DFT results

[PBEsol] gamma-Si3N4 in Fd-3m, +1% biaxial strain in the (111) plane: energy relative to the unstrained cell = 4.129 meV/atom, mean in-plane stress, positive in tension = 7.823 GPa
[r2SCAN+D3(BJ)] monoclinic indium(II) selenide in C2/m, under uniaxial strain of -4.5% in the [001] direction (remark: doubtful: it relaxed to a cell whose proportions differ from the given one's by over 8%): energy relative to the unstrained cell = 1.863 meV/atom, uniaxial stress, positive in tension = -0.501 GPa
[r2SCAN] SnGe in Imm2, +3.38% shear strain between [010] and [100]: energy relative to the unstrained cell = 2.810 meV/atom, shear stress = 0.921 GPa
[PET-OMat-S (machine-learned potential)] MgCd4Te5 in I-4m2, -3% biaxial strain in the (001) plane, other dimensions held: energy relative to the unstrained cell = 16.17 meV/atom, mean in-plane stress, positive in tension = -2.560 GPa
[PBEsol] orthorhombic germanium ditelluride in Pbcn, shear strain of +2.25% between the [100] and [001] directions: energy relative to the unstrained cell = 0.966 meV/atom, shear stress = 0.482 GPa
[MACE-MPA-0 (machine-learned potential)] Ag2CdGeS4 in I-4, +0.75% biaxial strain in the (001) plane: energy relative to the unstrained cell = 0.330 meV/atom, mean in-plane stress, positive in tension = 0.295 GPa
[mBEEF] YAlF6 in Fm-3m, +3% biaxial strain in the (001) plane: energy relative to the unstrained cell = 20.74 meV/atom, mean in-plane stress, positive in tension = 6.850 GPa
[GFN1-xTB (tight binding)] trigonal GeSiSn in P-3m1, (0001) biaxial strain, ε = +3%: energy relative to the unstrained cell = 14.64 meV/atom, mean in-plane stress, positive in tension = 2.897 GPa
[r2SCAN] triclinic Bi₂S₆SbSc in P1, under uniaxial strain of +2.4% in the [001] direction: energy relative to the unstrained cell = 2.064 meV/atom, uniaxial stress, positive in tension = 1.015 GPa
[LDA] hexagonal Mg₃O₄Zn in P-6m2, +1.5% (0001) biaxial strain, out-of-plane dimension fixed: energy relative to the unstrained cell = 4.830 meV/atom, mean in-plane stress, positive in tension = 4.574 GPa
[r2SCAN] Ba2In2O5 in Ima2, +2.4% uniaxial strain along [100], other dimensions held: energy relative to the unstrained cell = 4.557 meV/atom, uniaxial stress, positive in tension = 3.483 GPa
[r2SCAN+rVV10] orthorhombic InScSe₃Zn in Cmcm, (010) biaxial strain, ε = +2%: energy relative to the unstrained cell = 5.261 meV/atom, mean in-plane stress, positive in tension = 1.702 GPa